formula; space group; case; method; remark; result; observed
LaPtAsO6; P312; -; DFT-PBEsol; without LO-TO splitting; maximum zone-center phonon frequency (no LO-TO splitting) 700 cm^-1; -
Ni1 P1 Si1; F-43m, #216; on the lattice of NiAlP; DFT-PBEsol; -; "density of states within about 0.2 eV of the Fermi energy 0.586 states/eV per atom; mean carrier speed at the Fermi energy 5.236 10⁵ m/s; maximum site-projected spin moment 0.000 μB; direction-averaged Drude plasma frequency 6.132 eV; directionally averaged resistivity–mean free path product 8.038 10⁻¹⁶ Ω m²"; -
C2 N1 Zr3; P-3m1, #164; -; DFT (LDA); -; density of states within about 0.2 eV of the Fermi energy 0.182 states/eV per atom; -
WNi3Zn2; P4/mmm; -; r2SCAN-L; -; density of states within about 0.2 eV of the Fermi energy 0.543 states/eV per atom; -
orthorhombic SiS2; Ibam, #72; -1.5% uniaxial strain along [100]; DD-RSH-CAM; -; calculated smallest direct gap 5.672 eV; -
K2 Se3 Sn1; P-1, #2; -1.5% biaxial strain in the (001) plane, other dimensions held; DFT-PBEsol; -; calculated band gap 1.59 eV; -
Ta1 Ti2 W5; C2/m, #12; +3% biaxial strain in the (001) plane; PET-OMAD-S (machine-learned potential); -; "strain energy per atom 23.50 meV/atom; mean in-plane stress (negative in compression) 7.953 GPa"; -
ordered Sr0.5Ca0.5Ag; Amm2, #38; -; DFT-PBEsol; -; enthalpy of formation -0.29 eV atom⁻¹; -
ordered In0.8Ga0.2As0.4Sb0.6; R3m, #160; -; optB88-vdW; doubtful: it includes the strain energy of another functional's geometry; enthalpy of formation -0.12 eV atom⁻¹; -
Si1 Ta1 Ti1; Fmmm, #69; -; DFT-PBEsol; -; mean atomic volume 15.5 Å³/atom; -
Mg2ScWSO5; P1; -; DFT-HSE06; -; calculated band gap 0.00 eV; -
NaBa2SbO; P4/mmm; -; MACE-MPA-0+D3(BJ) (machine-learned potential); -; "GH 27.27 GPa; Hill-averaged Young's modulus 67.12 GPa; second-order elastic constant C11 84.69 GPa; second-order elastic constant C12 21.30 GPa; second-order elastic constant C13 25.30 GPa; second-order elastic constant C33 62.88 GPa"; -
Ag1 Ni2 Pd1 Sn2; Cmmm, #65; +0.8% biaxial strain in the (100) plane; DFT-PBEsol; -; lowest q = 0 optical phonon frequency ν_opt (minus sign if imaginary) 28.83 cm^-1; -
Al1 Mg3 Y3 Zn2; P-62m, #189; -; DFT-HSE06; -; calculated band gap 0.00 eV; -
F2 Se1 Te1 Y2; C2/m, #12; -; DFT (LDA); -; calculated band gap 0.74 eV; -
Al1 Ni3 Zn3; R-3m, #166; -; HISS; -; calculated band gap 0.00 eV; -
Al1 Pd2 Rh1; P4/mmm, #123; -; DFT-PBEsol; -; enthalpy of formation -0.51 eV atom⁻¹; -
Ga2 Ir1; Immm, #71; -; DFT-r2SCAN; -; enthalpy of formation -0.43 eV atom⁻¹; -
Cd2SnGeN4; I-4; -; DFT-HSE06; -; K0 150 GPa; -
K1 Rb1 S1; P42/mmc, #131; -; DFT-r2SCAN; -; calculated band gap 2.38 eV; -
Mo1 Nb2 Ru1; Fm-3m, #225; -; PET-OMAD-S (machine-learned potential); -; enthalpy of formation -0.23 eV atom⁻¹; -
Al3 Ga1 N5 Y1; Imm2, #44; +1% biaxial strain in the (100) plane; DFT-r2SCAN; -; calculated smallest direct gap 2.535 eV; -
C3 Ca1 Mg1; Pmn21, #31; -; optB88-vdW; doubtful: it includes the strain energy of another functional's geometry; enthalpy of formation -0.15 eV atom⁻¹; -
Be1 Mg1 O2; Pmc21, #26; -; PET-OMAD-S (machine-learned potential); -; mean atomic volume 9.2 Å³/atom; -
Al1 B4 N5; I-4m2, #119; -2.25% biaxial strain in the (001) plane; DFT-r2SCAN; -; static k value 8.3; -
Ca1 Cu3 Ti2; P4/mmm, #123; -; DFT-PBEsol; -; K0 94 GPa; -
Nb4Se5STe2; P1; -; r2SCAN+D3(BJ); without LO-TO splitting; maximum zone-center phonon frequency (no LO-TO splitting) 345 cm^-1; -
LiNbO3-type ZnGeO3; R3c; +1% uniaxial strain along [11-20]; DFT-PBEsol; without LO-TO splitting; maximum zone-center phonon frequency (no LO-TO splitting) 709 cm^-1; -
Al2 Ga1 N2 P1; P3m1, #156; -0.75% uniaxial strain along [11-20]; DFT-r2SCAN; -; "density of states within about 0.2 eV of the Fermi energy 0.061 states/eV per atom; directionally averaged resistivity–mean free path product 90.03 10⁻¹⁶ Ω m²; strain energy per atom 0.471 meV/atom; applied uniaxial stress (σ > 0 for tension) -1.361 GPa"; -
ordered Ga0.75Al0.25P0.25As0.75; Pmm2, #25; -; GFN1-xTB (tight binding); -; mean atomic volume 23.1 Å³/atom; -
Mn1 Te1; I-4m2, #119; -; DD-r2SCANH; -; calculated band gap 2.99 eV; Mn1 Te1 (B8, P63/mmc): optical gap = 1.3 eV
ordered Zr0.5Hf0.5V2; F-43m, #216; -; PET-MAD-S 1.6 (machine-learned potential); -; lowest q = 0 optical phonon frequency ν_opt (minus sign if imaginary) 60.17 cm^-1; -